DFT results

With HSE06 hybrid DFT, we obtain for a Fe–As defect pair (FeGa–AsN) in GaN (gallium mononitride) (charge 0, spin 5/2, about C3v symmetry, nucleus: Ga with 4 N at 1.94 to 1.97 Å, 4.71 Å from the atom with the most spin) (remark: the isotropic part lacks core polarization) a ⁶⁹Ga principal hyperfine coupling constant (smallest in magnitude) of 3.03 MHz, a gallium-69 hyperfine parameter along the principal axis of second-strongest coupling of 3.03 MHz and a ⁶⁹Ga principal hyperfine coupling constant (largest in magnitude) of 4.70 MHz. Calculations on Ca on Ga's site next to F on O's site in β-Ga2O3 in C2/m (charge +1, spin 1/2, on the O site with 3 Ga at a mean 1.91 Å and the Ga site with 6 O at a mean 2.00 Å, about C1 symmetry, nucleus: Ga with 4 O at 1.80 to 1.90 Å, 1.9 Å from the atom with the most spin) with HSE06 hybrid DFT (remark: the isotropic part lacks core polarization) yield a ⁶⁹Ga principal hyperfine coupling constant (smallest in magnitude) of -69.6 MHz, a gallium-69 hyperfine parameter along the principal axis of second-strongest coupling of -74.5 MHz and a ⁶⁹Ga principal hyperfine coupling constant (largest in magnitude) of -76.7 MHz.